Calculated properties

Task: estimate the SOGGA11 result for In₆CdZn₂Y₃ (C2/m, #12) (+1% uniaxial strain along [010]).
Answer: volume 24.6 Å³/atom

Q: What does TASK give for SnCs₂Cl₃I (I4mm, #107)?
A: The theoretical smallest direct gap is 2.520 eV.